Q: What does r²SCAN give for a substitutional Be atom (BePt) in tetragonal Pt in I4/mmm (1/36 substitution)?
A: The ΔE_sub is -1.23 eV.

Q: What does rev-vdW-DF2 give for Li incorporated on the Zn sublattice (LiZn) in tetragonal Sc3ZnAl2 in P4/mmm (1/4 substitution) (remark: doubtful: it includes the strain energy of another functional's geometry)?
A: The ΔE_sub is 0.90 eV.

Task: estimate the revTPSS result for Mn incorporated on the Sn sublattice (MnSn) (next to 1 Ge and 3 Sn) in trigonal Sn5Ge7 in P3 (1/15 substitution) (remark: doubtful: it includes the strain energy of another functional's geometry).
Answer: ΔE_sub 1.59 eV

Task: estimate the LDA result for Ru incorporated on the Rh sublattice (RuRh) in rhombohedral Hf2Ti3Rh in R-3m (1/4 substitution) (remark: doubtful: it includes the strain energy of another functional's geometry).
Answer: ΔE_sub 0.45 eV

Q: What does PET-OMAD-S (machine-learned potential) give for Nb incorporated on the Ta sublattice (Nb(Ta)) (site 2 of 2) in triclinic Ta3Ti2VC6 in P-1 (1/6 substitution)?
A: The ΔE_sub is 0.20 eV.

Q: What does GGA-PBEsol give for Mo incorporated on the vanadium sublattice (Mo(V)) in A15 V3Pd (1/24 substitution)?
A: The ΔE_sub is 0.33 eV.

Q: What does r²SCAN give for P incorporated on the N sublattice (PN) (next to 1 Y and 5 Zr) in tetragonal YZr2N3 in I4/mmm (1/15 substitution)?
A: The ΔE_sub is 2.39 eV.

Q: What does r²SCAN+SOC give for Cd incorporated on the In sublattice (CdIn) in orthorhombic PdAu4In2 in Cmmm (1/8 substitution) (remark: doubtful: it includes the strain energy of another functional's geometry)?
A: The ΔE_sub is 0.06 eV.

Q: What does r²SCAN give for La substituting for Y (site 2 of 2) in Y6As5S in C2/m (1 in 18)?
A: The ΔE_sub is 0.15 eV.

Task: estimate the MS2 result for Sb incorporated on the Ge sublattice (SbGe) (next to 3 Ge and 1 Si) in monoclinic ordered Ge0.25Si0.75 in Pm (1/8 substitution) (remark: doubtful: it includes the strain energy of another functional's geometry).
Answer: ΔE_sub 1.05 eV

Task: estimate the GGA-PBEsol result for Ta incorporated on the Zn sublattice (TaZn) in tetragonal ZnSnSb2 in I-42d (1/8 substitution).
Answer: ΔE_sub 2.71 eV

Task: estimate the PET-OMat-S (machine-learned potential) result for Sn substituting for Co in D019 WCo3 in P63/mmc (1 in 18).
Answer: ΔE_sub 1.90 eV